Simulation summary

At the r2SCAN+rVV10 level, C8H7N3OS in No. 14 shows a DOS effective mass md* of the conduction band of 2.1 m_e, an effective conduction band density of states (300 K) of 7.6e+19 per cm³, an energy difference between the first and second conduction bands of 0.00 eV, a mh of 4.6 m_e, a density of states effective mass of holes of 5.9 m_e and an effective density of states for holes at T = 300 K of 3.6e+20 per cm³.
According to r2SCAN, Eu2YTaO6 in No. 14 has a DOS effective mass md* of the conduction band of 1.2 m_e, an effective conduction band density of states (300 K) of 3.4e+19 per cm³, a CB1–CB2 separation within the CBM spin channel of 0.01 eV and an energy offset ΔE to the next same-spin valence band of 0.00 eV.
At the r2SCAN level, LaTm3S6 in No. 11 shows a DOS effective mass md* of the conduction band of 0.76 m_e, an effective conduction band density of states (300 K) of 1.7e+19 per cm³, an energy difference between the first and second conduction bands of 0.65 eV, a mh of 0.67 m_e, a density of states effective mass of holes of 0.84 m_e and an effective density of states for holes at T = 300 K of 1.9e+19 per cm³.
At the r2SCAN+rVV10 level, RbAgTe in Pmma shows a DOS effective mass md* of the conduction band of 0.68 m_e, an effective conduction band density of states (300 K) of 1.4e+19 per cm³, an energy difference between the first and second conduction bands of 0.41 eV, a mh of 0.77 m_e, a density of states effective mass of holes of 0.82 m_e and an effective density of states for holes at T = 300 K of 1.9e+19 per cm³.
According to r2SCAN+rVV10, Tl3HgNp3S8 in No. 2 has a DOS effective mass md* of the conduction band of 2.9 m_e, an effective conduction band density of states (300 K) of 1.2e+20 per cm³, a CB1–CB2 separation within the CBM spin channel of 0.01 eV, a separation between the spin-up and spin-down conduction band minima of 0.91 eV, a mh of 2.4 m_e and a density of states effective mass of holes of 2.5 m_e.
At the r2SCAN level, RaHg2F8 in No. 97 shows a DOS effective mass md* of the conduction band of 36 m_e, an effective conduction band density of states (300 K) of 5.3e+21 per cm³, a CB1–CB2 separation within the CBM spin channel of 0.00 eV, a density of states effective mass of holes of 23 m_e, an effective density of states for holes at T = 300 K of 2.8e+21 per cm³ and an energy offset ΔE to the next same-spin valence band of 0.00 eV.
At the r2SCAN level, SbB3O6 in No. 5 shows a DOS effective mass md* of the conduction band of 0.93 m_e, an effective conduction band density of states (300 K) of 2.3e+19 per cm³, an energy difference between the first and second conduction bands of 1.77 eV, a mh of 2.9 m_e, a density of states effective mass of holes of 3.8 m_e and an effective density of states for holes at T = 300 K of 1.8e+20 per cm³.
According to r2SCAN+U, Li3Cr3TiO8 in No. 166 has a DOS effective mass md* of the conduction band of 6.2 m_e, an effective conduction band density of states (300 K) of 3.9e+20 per cm³, a CB1–CB2 separation within the CBM spin channel of 0.00 eV, a mh of 3.5 m_e, a density of states effective mass of holes of 4.5 m_e and an effective density of states for holes at T = 300 K of 2.4e+20 per cm³.
According to r2SCAN+U, BaFeO2Br in No. 12 has a DOS effective mass md* of the conduction band of 13 m_e, an effective conduction band density of states (300 K) of 1.2e+21 per cm³, a CB1–CB2 separation within the CBM spin channel of 0.00 eV, a mh of 8.7 m_e, a density of states effective mass of holes of 12 m_e and an effective density of states for holes at T = 300 K of 1e+21 per cm³.
At the r2SCAN+rVV10 level, Rb3Np2PuS6 in No. 12 shows a DOS effective mass md* of the conduction band of 6.6 m_e, an effective conduction band density of states (300 K) of 4.2e+20 per cm³, a CB1–CB2 separation within the CBM spin channel of 0.00 eV, a separation between the spin-up and spin-down conduction band minima of 0.59 eV, a mh of 2.3 m_e and a density of states effective mass of holes of 3.1 m_e.
At the r2SCAN+U level, Y3MnO6 in No. 36 shows a DOS effective mass md* of the conduction band of 18 m_e, an effective conduction band density of states (300 K) of 2e+21 per cm³, a CB1–CB2 separation within the CBM spin channel of 1.82 eV, a mh of 7.5 m_e, a density of states effective mass of holes of 6.4 m_e and an effective density of states for holes at T = 300 K of 4e+20 per cm³.
According to r2SCAN, FrF5 in C2/c has a DOS effective mass md* of the conduction band of 4.7 m_e, an effective conduction band density of states (300 K) of 2.6e+20 per cm³, an energy difference between the first and second conduction bands of 0.47 eV, a mh of 2.1 m_e, a density of states effective mass of holes of 5.2 m_e and an effective density of states for holes at T = 300 K of 3e+20 per cm³.